Computed values

Task: estimate the LAK with a full core hole on r2SCAN geometries result for an O atom (neighbours In at 2.16 Å (which has 5 O), In at 2.21 Å (5 O), In at 2.32 Å (5 O), Zn at 2.48 Å (5 O); 1.65 Å from the defect) at an O vacancy (charge +2; the missing O was bonded to 3 In and 1 Zn; nearest metals In at 2.0 Å, Zn at 2.3 Å, In at 2.4 Å, In at 2.7 Å and In at 3.5 Å) in a-In-Zn-O (cation ratio In:Zn = 1:3) (1 eV broadening, energy scale calibrated to ZnO's measured peak) (remark: such values missed their lab check; a learned potential made the glass; includes a lasting rearrangement of the glass).
Answer: O K-edge absorption onset at a cross section of 0.25 Mb 530.82 eV, centre of gravity of the oxygen K-edge X-ray absorption spectrum over 528–548 eV 537.50 eV, location of the 1st of 3 maxima in the O K-edge absorption cross-section 532.2 eV, O K-edge XAS peak position (peak 2 of 3) 534.3 eV and position of the 3rd of 3 oxygen K-edge X-ray absorption peaks 537.8 eV

Task: estimate the r2SCAN with a full core hole result for an O atom (neighbours Ga at 1.81 Å (which has 4 O), Zn at 1.88 Å (4 O), Zn at 1.96 Å (4 O)) in a-Ga-Zn-O (cation ratio Ga:Zn = 1:1) (defect-free, quenched sample 5, 1 eV broadening, energy scale calibrated to ZnO's measured peak) (remark: such values missed their lab check; a learned potential made the glass).
Answer: O K-edge absorption onset at a cross section of 0.25 Mb 532.42 eV, centre of gravity of the oxygen K-edge X-ray absorption spectrum over 528–548 eV 538.70 eV and position of the only O K-edge absorption peak 537.0 eV

Q: What does LAK with a full core hole on r2SCAN geometries give for an O atom (neighbours Ga at 1.87 Å (which has 4 O), In at 2.25 Å (5 O), In at 2.25 Å (5 O), In at 2.41 Å (6 O)) in a-InGaZnO (In:Ga:Zn = 2:3:1) (defect-free, quenched sample 5, 1 eV broadening, energy scale calibrated to ZnO's measured peak) (remark: such values missed their lab check; a learned potential made the glass)?
A: The O K-edge absorption onset at a cross section of 0.25 Mb is 531.73 eV, the centre of gravity of the oxygen K-edge X-ray absorption spectrum over 528–548 eV is 538.41 eV, the location of the 1st of 4 maxima in the O K-edge absorption cross-section is 533.1 eV, the O K-edge XAS peak position (peak 2 of 4) is 536.0 eV, the position of the 3rd of 4 oxygen K-edge X-ray absorption peaks is 540.7 eV and the O K-edge NEXAFS peak position (4th of 4) is 544.0 eV.

Task: estimate the r2SCAN with half a core hole result for an O atom (neighbours Zn at 1.99 Å (which has 4 O), In at 2.03 Å (4 O), In at 2.09 Å (6 O)) in amorphous InGaZnO4 cooled from the melt at 270 K/ps (defect-free, quenched sample 7, 1 eV broadening, energy scale calibrated to ZnO's measured peak) (remark: such values missed their lab check; a learned potential made the glass).
Answer: O K-edge absorption onset at a cross section of 0.25 Mb 530.87 eV, centre of gravity of the oxygen K-edge X-ray absorption spectrum over 528–548 eV 538.21 eV, location of the 1st of 2 maxima in the O K-edge absorption cross-section 535.6 eV and O K-edge XAS peak position (peak 2 of 2) 537.9 eV

Q: What does r2SCAN with a full core hole give for an O atom (neighbours Ga at 1.86 Å (which has 4 O), Zn at 2.01 Å (4 O), Zn at 2.06 Å (4 O), Zn at 2.15 Å (4 O); 2.42 Å from the defect) at an O vacancy (charge +2; the missing O was bonded to 2 Ga and 1 Zn; nearest metals Zn at 1.9 Å, Ga at 2.5 Å, Ga at 2.8 Å, Ga at 2.8 Å and Ga at 3.2 Å) in a-Ga-Zn-O (cation ratio Ga:Zn = 2:1) (1 eV broadening, energy scale calibrated to ZnO's measured peak) (remark: such values missed their lab check; a learned potential made the glass)?
A: The O K-edge absorption onset at a cross section of 0.25 Mb is 532.59 eV, the centre of gravity of the oxygen K-edge X-ray absorption spectrum over 528–548 eV is 538.41 eV, the location of the 1st of 3 maxima in the O K-edge absorption cross-section is 534.1 eV, the O K-edge XAS peak position (peak 2 of 3) is 536.7 eV and the position of the 3rd of 3 oxygen K-edge X-ray absorption peaks is 540.8 eV.

Task: estimate the LAK with a full core hole on r2SCAN geometries result for an O atom (neighbours In at 2.04 Å (which has 4 O), In at 2.12 Å (5 O), In at 2.15 Å (5 O); 2.58 Å from the defect) at an O vacancy (charge +2; the missing O was bonded to 3 In; nearest metals In at 2.4 Å, In at 2.5 Å, In at 3.0 Å, Zn at 3.1 Å and In at 3.2 Å) in amorphous In-Ga-Zn oxide (In:Ga:Zn = 3:1:1) (1 eV broadening, energy scale calibrated to ZnO's measured peak) (remark: such values missed their lab check; a learned potential made the glass).
Answer: O K-edge absorption onset at a cross section of 0.25 Mb 531.16 eV, centre of gravity of the oxygen K-edge X-ray absorption spectrum over 528–548 eV 538.27 eV, location of the 1st of 2 maxima in the O K-edge absorption cross-section 532.4 eV and O K-edge XAS peak position (peak 2 of 2) 536.9 eV

Q: What does r2SCAN with half a core hole give for an O atom (neighbours Ga at 1.88 Å (which has 5 O), Ga at 1.98 Å (6 O), In at 2.18 Å (5 O), In at 2.50 Å (4 O); 2.75 Å from the defect) at an O vacancy (charge 0; the missing O was bonded to 4 In; nearest metals In at 1.6 Å, In at 2.2 Å, In at 2.2 Å, In at 2.6 Å and In at 3.6 Å) in a-In-Ga-O (cation ratio In:Ga = 2:1) (1 eV broadening, energy scale calibrated to ZnO's measured peak) (remark: such values missed their lab check; a learned potential made the glass)?
A: The O K-edge absorption onset at a cross section of 0.25 Mb is 531.42 eV, the centre of gravity of the oxygen K-edge X-ray absorption spectrum over 528–548 eV is 538.99 eV, the location of the 1st of 2 maxima in the O K-edge absorption cross-section is 535.0 eV and the O K-edge XAS peak position (peak 2 of 2) is 541.2 eV.

Q: What does r2SCAN with a full core hole give for an O atom (of a hydroxyl; neighbours In at 2.14 Å (which has 6 O), In at 2.31 Å (6 O), In at 2.46 Å (6 O); H at 0.977 Å; 0.98 Å from the defect) at interstitial H (charge +1; as a hydroxyl; nearest metals In at 2.6 Å, In at 2.7 Å, In at 2.8 Å, Ga at 2.8 Å and In at 2.9 Å) in a-InGaZnO (In:Ga:Zn = 3:1:2) (1 eV broadening, energy scale calibrated to ZnO's measured peak) (remark: such values missed their lab check; a learned potential made the glass)?
A: The O K-edge absorption onset at a cross section of 0.25 Mb is 533.28 eV, the centre of gravity of the oxygen K-edge X-ray absorption spectrum over 528–548 eV is 539.01 eV, the location of the 1st of 2 maxima in the O K-edge absorption cross-section is 536.0 eV and the O K-edge XAS peak position (peak 2 of 2) is 539.3 eV.

Q: What does LAK with a full core hole on r2SCAN geometries give for an O atom (neighbours Ga at 1.84 Å (which has 4 O), Ga at 1.91 Å (4 O), Ga at 1.94 Å (3 O); 2.43 Å from the defect) at an O vacancy (charge 0; the missing O was bonded to 2 In and 1 Ga; nearest metals Ga at 1.4 Å, In at 2.1 Å, In at 2.5 Å, Ga at 2.9 Å and Ga at 3.3 Å) in amorphous In-Ga oxide (In:Ga = 1:2) (1 eV broadening, energy scale calibrated to ZnO's measured peak) (remark: such values missed their lab check; a learned potential made the glass)?
A: The O K-edge absorption onset at a cross section of 0.25 Mb is 532.77 eV, the centre of gravity of the oxygen K-edge X-ray absorption spectrum over 528–548 eV is 538.63 eV, the location of the 1st of 3 maxima in the O K-edge absorption cross-section is 534.7 eV, the O K-edge XAS peak position (peak 2 of 3) is 537.5 eV and the position of the 3rd of 3 oxygen K-edge X-ray absorption peaks is 541.0 eV.

Task: estimate the LAK with a full core hole on r2SCAN geometries result for an O atom (neighbours Ga at 1.89 Å (which has 5 O), Ga at 1.96 Å (6 O), Ga at 1.98 Å (5 O), Ga at 2.04 Å (5 O)) in amorphous Ga-Zn oxide (Ga:Zn = 5:1) (defect-free, quenched sample 8, 1 eV broadening, energy scale calibrated to ZnO's measured peak) (remark: such values missed their lab check; a learned potential made the glass).
Answer: O K-edge absorption onset at a cross section of 0.25 Mb 533.28 eV, centre of gravity of the oxygen K-edge X-ray absorption spectrum over 528–548 eV 539.46 eV, location of the 1st of 2 maxima in the O K-edge absorption cross-section 535.2 eV and O K-edge XAS peak position (peak 2 of 2) 539.8 eV

Task: estimate the r2SCAN with a full core hole result for an O atom (of a hydroxyl; neighbours Ga at 1.93 Å (which has 5 O), In at 2.25 Å (6 O); H at 0.971 Å; 0.97 Å from the defect) at interstitial H (charge +1; as a hydroxyl; nearest metals Ga at 2.3 Å, Ga at 2.6 Å, In at 2.7 Å, Zn at 3.2 Å and In at 3.2 Å) in amorphous In-Ga-Zn oxide (In:Ga:Zn = 4:1:1) (1 eV broadening, energy scale calibrated to ZnO's measured peak) (remark: such values missed their lab check; a learned potential made the glass).
Answer: O K-edge absorption onset at a cross section of 0.25 Mb 533.87 eV, centre of gravity of the oxygen K-edge X-ray absorption spectrum over 528–548 eV 539.58 eV, location of the 1st of 3 maxima in the O K-edge absorption cross-section 535.6 eV, O K-edge XAS peak position (peak 2 of 3) 540.0 eV and position of the 3rd of 3 oxygen K-edge X-ray absorption peaks 542.1 eV

Q: What does r2SCAN with a full core hole give for an O atom (neighbours In at 2.05 Å (which has 4 O), In at 2.15 Å (5 O), In at 2.27 Å (5 O); 2.35 Å from the defect) at an O vacancy (charge +2; the missing O was bonded to 2 In and 2 Zn; nearest metals Zn at 2.2 Å, In at 2.5 Å, Zn at 2.6 Å, In at 2.6 Å and Zn at 3.3 Å) in a-In-Zn-O (cation ratio In:Zn = 1:2) (1 eV broadening, energy scale calibrated to ZnO's measured peak) (remark: such values missed their lab check; a learned potential made the glass)?
A: The O K-edge absorption onset at a cross section of 0.25 Mb is 530.86 eV, the centre of gravity of the oxygen K-edge X-ray absorption spectrum over 528–548 eV is 537.67 eV, the location of the 1st of 4 maxima in the O K-edge absorption cross-section is 532.4 eV, the O K-edge XAS peak position (peak 2 of 4) is 535.2 eV, the position of the 3rd of 4 oxygen K-edge X-ray absorption peaks is 539.2 eV and the O K-edge NEXAFS peak position (4th of 4) is 544.2 eV.